When the Ag-B pair (Ag on Cu's site and interstitial B) in Cu (space group Fm-3m) (108-site supercell, 2.93 Å apart, sharing 3 host neighbours, B beside 6 Cu) is calculated with r²SCAN, the nearest B–Cu separation is 1.94 Å.
When a La atom occupying a Hf lattice site next to a Ta atom occupying a Hf lattice site in monoclinic hafnia (space group P21/c) (charge +1, spin 1/2, about C1 symmetry, nucleus: Hf with 7 O at 2.02 to 2.23 Å, 3.12 Å from the atom with the most spin) is calculated with r2SCAN on HSE06 geometries (remark: the isotropic part lacks core polarization), the ¹⁷⁷Hf Fermi contact hyperfine interaction is -8.05 MHz and the ¹⁷⁷Hf anisotropic hyperfine parameter b (A∥ = a + 2b) is -0.38 MHz.